First-principles data

Formula; Space group; Case; Method; Remark; Result
HfB2; P6/mmm; interstitial C, under 1 bar each of CH4 and H2, if no compound forms; DFT-r2SCAN; not checked against measurements; "log₁₀ solubility of C (C/host atomic ratio) at 100 °C -79.6; log₁₀ solubility of C (C/host atomic ratio) at 400 °C -41.8; log₁₀ solubility of C (C/host atomic ratio) at 800 °C -24.1"
β-ZrF4(-111) surface; -; ligand transfer F* + SOCl2 → Cl* + SOFCl, which hands Cl to a top Zr atom (originally bonded to 6 F), 1.80 nm² cell; transition-state theory on HSE06-D3(BJ)//r2SCAN+rVV10; "r2SCAN+rVV10 missed its lab check on barriers; the barrier may be largely the molecule's release from another site"; "log10(rate/s⁻¹) per free site, from the gas at 1 Torr and 150 °C -10.7; log10(rate/s⁻¹) per free site, from the gas at 1 Torr and 250 °C -8.7; log10(rate/s⁻¹) per free site, from the gas at 1 Torr and 350 °C -7.2; common logarithm of the elementary-step rate constant in s⁻¹ at 150 °C, referenced to the adsorbed state -6.8; common logarithm of the elementary-step rate constant in s⁻¹ at 250 °C, referenced to the adsorbed state -3.2; common logarithm of the elementary-step rate constant in s⁻¹ at 350 °C, referenced to the adsorbed state -0.8"
In-Ga-O in the amorphous phase (In:Ga at. ratio 1:5); -; O atom (bonded to 3 Ga at 1.89 to 1.94 Å), defect-free, quenched sample 4; DFT-r2SCAN; "such values missed their lab check; a learned potential made the glass"; "C_Q(¹⁷O) 4.89 MHz; ηQ 0.46"
rutile (titanium(IV) oxide); -; W(Ti) defect, net spin 1 μB at charge +1 and 2 μB at charge 0; DFT-HSE06; depends on the cell's size; "(+/0) CTL above the VBM 3.13 eV; (+/0) CTL below the CBM 0.29 eV"